Computed values

theta-aluminium oxide (space group C2/m, No. 12), point defect Sᵢ, in the lowest-energy configuration along its migration path / r2SCAN (remark: not checked against measurements) / lowest principal value of the force dipole tensor at defect charge q = 0 (positive when it dilates the crystal) 12.7 eV / second-largest principal component of the elastic dipole tensor for charge state 0 (positive if the defect expands the lattice) 16.6 eV / largest principal value of the elastic dipole tensor in charge state 0 (positive for lattice expansion) 35.3 eV
beta-carborundum, C_Si-C_Si associate, ground-state configuration in each charge state / DD-r2SCAN (remark: not checked against measurements) / min eig(P_ij), elastic dipole tensor, q = +2, E_F − E_VBM = 0 (positive for expansion) -30.1 eV / second-largest principal value of the elastic dipole tensor P_ij at q = +2 with the Fermi level at the valence band edge (positive sign for expansion) -26.8 eV / maximum principal elastic dipole, charge +2, E_F − E_VBM = 0 (positive for expansion) -7.4 eV